DFT results

compound; space group; case; method; remark; result
perovskite-phase CaTiO3; -; coherent (001) layer, biaxial misfit strain um = 0%, Pnma phase, pseudo-cubic axes ordered a ≤ b; DFT-PBEsol; not checked against measurements; "lattice parameter a 3.804 Å; unit-cell edge length b 3.804 Å; unit-cell dimension c 3.807 Å; cell volume per formula unit 55.07 Å^3; mean interoctahedral B–X–B bond angle 153.8 degrees; maximum absolute deviation of the lattice angles α, β, γ from 90° 1.1 degrees"
gaseous SiHFBrI; -; name: bromofluoroiodosilane; PBE0-D3(BJ)//ωB97X-D3(BJ); not checked against measurements; "AEA 1.05 eV; vertical photodetachment energy of the anion 2.67 eV"
a single Ir adatom on Ru(0001) under 1.5% of biaxial tension; -; -; r2SCAN+rVV10; -; "shortest distance to an Ru atom at the most stable adsorption site 2.40 Å; adatom height at the lowest-energy site, relative to the outermost atom of the clean surface 1.69 Å; Bader charge at the lowest-energy site -0.36 e; unsigned Hirshfeld spin moment of the adatom in its ground-state adsorption site 0.00 μ_B; energy in the hcp hollow less that in the fcc hollow -0.336 eV"
amorphous Si3N4 with 4.3 NH2 and 4.3 NH per nm²; -; reaction N-H* + Si(nBu)(OH)3 → N-Si(nBu)(OH)2* + H2O (Si(nBu)(OH)3 = butyltrihydroxysilane), 1.16 nm² cell; HSE06-D3(BJ)//r2SCAN+rVV10; "not checked against measurements; its edge-sharing tetrahedra may be unusually reactive; one patch of a glass that a learned potential made; the slab has a lower form"; "energy change of reaction from isolated reactants to adsorbed products -0.99 eV; reaction energy including product desorption, relative to the separated reactants -0.47 eV; by-product desorption energy 0.52 eV"
a-In–Ga–Zn–O with cation ratio In:Ga:Zn = 1:3:2; -; "O atom (bonded to 1 In and 3 Ga; 3.75 Å from the defect) at interstitial H (charge -1; as H on metal; nearest metals Zn at 1.7 Å, Zn at 2.1 Å, Ga at 2.5 Å, In at 3.2 Å and Zn at 3.4 Å)"; HSE06 on r2SCAN geometries; "such values missed their lab check; a learned potential made the glass; usually not the lowest form at this charge"; ¹⁷O quadrupolar coupling constant C_Q 3.10 MHz
an α-In2Se3-type monolayer of In2Se3; -; at -1% biaxial strain, uniform polarization reversal at fixed lattice; DFT-r2SCAN; not checked against measurements; switching barrier 45.09 meV per 5-atom cell
a-In–Ga–Zn–O with cation ratio In:Ga:Zn = 1:2:1; -; "Ga atom (bonded to 4 O; 3.61 Å from the defect) at an O vacancy (charge +2; the missing O was bonded to 2 In and 1 Ga; nearest metals Ga at 2.0 Å, In at 2.0 Å, In at 2.9 Å, In at 3.4 Å and Ga at 3.5 Å)"; HSE06 on r2SCAN geometries; "such values missed their lab check; a learned potential made the glass; includes a lasting rearrangement of the glass"; NQCC C_Q for Ga-71 17.5 MHz
isolated neutral Si–Ca diatomic system; -; lowest state found, impact parameter b = 0, vs. Ecm; scalar-relativistic LDA; not checked against measurements; "minimum internuclear distance at a collision energy of 1 eV 1.908 Å; minimum internuclear distance at a collision energy of 3 eV 1.727 Å; minimum internuclear distance at a collision energy of 10 eV 1.463 Å; minimum internuclear distance at a collision energy of 30 eV 1.212 Å; minimum internuclear distance at a collision energy of 100 eV 0.942 Å; minimum internuclear distance at a collision energy of 300 eV 0.661 Å"
*C2H5 + *O → *CH3CH + *OH on Rh(111); -; -; RPBE//rev-vdW-DF2; -; activation barrier with respect to the separately adsorbed reactants 1.44 eV
BCl2(PH3) + Cl channel of gas-phase BCl3(PH3) dissociation; -; -; ωB97M-V//ωB97X-D3(BJ); not checked against measurements; BDE(0 K) 4.50 eV
gas-phase reaction SiPh4 → SiPh3 + Ph; -; -; r2SCAN-D4//PBE0-D3(BJ); not checked against measurements; bond dissociation enthalpy at 298 K 379.3 kJ/mol
single Ru adatom on In-substituted Co(0001) (In in 1/4 of the top layer); -; -; transition-state theory on RPBE; "not checked against measurements; the adatom is metastable, as it's lower once it enters or rearranges the surface; the added element's arrangement is assumed"; "rate constant k_hop(25 °C) per path, easiest direction 6.5e-05 s⁻¹; rate constant k_hop(100 °C) per path, easiest direction 0.14 s⁻¹; rate constant k_hop(250 °C) per path, easiest direction 890 s⁻¹; rate constant k_hop(400 °C) per path, easiest direction 110000 s⁻¹"
aqueous conversion of [TiOCl3(OH)]²⁻ (distorted square pyramidal, singlet) to [TiOCl3(OH)(H2O)]²⁻ (octahedral, singlet); -; water in the balanced reaction taken as liquid; r2SCAN-D4/SMD//B3LYP-D4 with no outer waters; not checked against measurements; ΔG° at 25 °C 5.8 kJ/mol
Sc-substituted wurtzite GaN (8.33% cation-site substitution); -; (0001) film with εxx = εyy = -3% in the film plane, one Ga44Sc4N48 SQS supercell, all dipoles reversed together via the layered hexagonal structure; DFT (LDA); not checked against measurements; "switching barrier Eb 656.8 meV per formula unit; energy difference between the reversed and initial states at fixed dopant positions -0.1 meV per formula unit"
free-standing (01-11) film of 8 cation layers cut from hexagonal (P-3m1) La2O3; -; indices based on a 3.9 × 3.9 × 6.1 Å unit cell, bare surfaces; r2SCAN+rVV10; not checked against measurements; "mean cation–anion bond length in cation layer 1 (numbered from the surface, average of the two faces) 2.409 Å; mean cation–anion bond length in cation layer 2 (numbered from the surface, average of the two faces) 2.448 Å; mean cation–anion bond length in cation layer 3 (numbered from the surface, average of the two faces) 2.445 Å; mean cation–anion bond length in cation layer 4 (numbered from the surface, average of the two faces) 2.452 Å"
near-interfacial V_O in an amorphous HfO2/SiO2 bilayer, both layers amorphous; -; 0.8 Å into the amorphous SiO2 from interface 1, total charge +1, reaction: H in the O vacancy → the vacancy + H on a nearby anion; HISS + transition-state theory with a kT/h prefactor; "one path at one site in one model; not checked against measurements"; "decadic logarithm of the forward rate constant in 1/s, corrected for zero-point energy, at 125 °C -2.0; decadic logarithm of the forward rate constant in 1/s, corrected for zero-point energy, at 400 °C 4.3; common logarithm of the zero-point-corrected back-reaction rate in s⁻¹ at 125 °C -9.5; common logarithm of the zero-point-corrected back-reaction rate in s⁻¹ at 400 °C -0.1"
reaction Ti(CH3)Cl3* + Si* → Ti(CH3)Cl2* + SiCl* on Si-terminated C54-TiSi2(111); -; -; r2SCAN+rVV10//rev-vdW-DF2; "this method puts whole depositions too far uphill; the surface itself rearranges; a pose that displaces a surface atom is lower"; ΔE of reaction with adsorbates at infinite separation 0.29 eV
monoclinic HfO2; P21/c; Fe_{Hf} center, charge +2, spin 3, about C1 symmetry, nucleus: O with 1 Fe at 2.21 Å and 2 Hf at 2.22 to 2.26 Å, 2.21 Å from the atom with the most spin; PBEsol on HSE06 geometries; "a lower, rearranged state exists; not a gapped ground state in this method"; "isotropic ¹⁷O hyperfine constant A_iso -13.2 MHz; A_dip(¹⁷O) (A∥ = A_iso + 2A_dip) -12.3 MHz; nuclear quadrupole coupling constant of ¹⁷O -7.64 MHz; net unpaired spin inside the atomic Voronoi polyhedron 0.753 electrons"
amorphous ternary oxide containing indium and zinc in a mole ratio of 2 to 1; -; "O atom (bonded to 3 In; 1.90 Å from the defect) at interstitial H (charge -1; as a hydroxyl; nearest metals In at 2.5 Å, In at 2.8 Å, In at 2.8 Å, In at 3.1 Å and In at 3.4 Å)"; DFT-r2SCAN; "such values missed their lab check; a learned potential made the glass; metals trap two of the electrons, and in HSE06 such forms are almost never as stable as charge +1; includes a lasting rearrangement of the glass"; "¹⁷O quadrupolar coupling constant C_Q 4.00 MHz; asymmetry parameter η of the electric field gradient tensor 0.75"
amorphous Al2O3 with 7.2 OH per nm²; -; reaction O-H* + SiCl4 → O-SiCl3* + HCl, 1.11 nm² cell; HSE06-D3(BJ)//r2SCAN+rVV10; "not checked against measurements; one patch of a glass that a learned potential made; other bonds change too; the slab has a lower form"; "energy change of reaction from isolated reactants to adsorbed products -1.69 eV; reaction energy including product desorption, relative to the separated reactants -1.22 eV; by-product desorption energy 0.47 eV"
the gas-phase dissociative ionization e⁻ + c-C4F6 → C4F5 (SMILES F[C]1C(F)=C(F)C1(F)F) + F⁺ + 2 e⁻; -; parent molecule: hexafluorocyclobutene; B2GP-PLYP-D3(BJ)//ωB97X-D3(BJ); this method's mean absolute error is over its lab check's limit; minimum energy thermochemically required for the reaction at 0 K 22.28 eV
combined attack of HF and H3O⁺ on a Ge(OH)3-OGeH3 cluster representing GeO2 with Ge–O bond rupture in aqueous medium; -; extra explicit H2O: 3, etchant: 1 mol/L, preassociated, mechanism: associative, path: alternative to lowest found; r2SCAN-D4/SMD//B3LYP-D4; this method missed its lab check; activation free energy at 25 °C (largest rise from the reactants or any earlier minimum) 32.6 kJ/mol
cubic Y2O3; -; v_{O}–v_{O} center, charge -1, spin 1/2, about C2 symmetry, nucleus: O with 4 Y at 2.22 to 2.32 Å, 4.58 Å from the atom with the most spin, mean of 2 alike; DFT-HSE06; -; "smallest-magnitude principal value of the ¹⁷O hyperfine tensor -3.58 MHz; ¹⁷O A-tensor eigenvalue of intermediate magnitude -4.01 MHz; ¹⁷O HFC principal value Aii (greatest in magnitude) -6.28 MHz; core-polarisation term of the isotropic ¹⁷O HFCC 0.59 MHz"
amorphous InGaZnO4 of low density (5.24 g/cm³); -; "In atom (bonded to 6 O; 3.96 Å from the defect) at interstitial H (charge -1; as a hydroxyl; nearest metals Zn at 2.5 Å, Ga at 2.5 Å, In at 2.6 Å, In at 2.7 Å and Zn at 3.0 Å)"; LAK on r2SCAN geometries; "such values missed their lab check, which had only other elements; a learned potential made the glass; metals trap two of the electrons, and in HSE06 such forms are almost never as stable as charge +1; includes a lasting rearrangement of the glass"; ¹¹⁵In quadrupole coupling C_Q (eQV_zz/h) -234 MHz